Task: estimate the r2SCAN result for Cr2 Pt9 Zn1 (space group P4/mmm).
Answer: bulk modulus K 237 GPa

Q: What does r2SCAN give for Mn3RhS6 (space group R-3)?
A: The bulk modulus K is 66 GPa.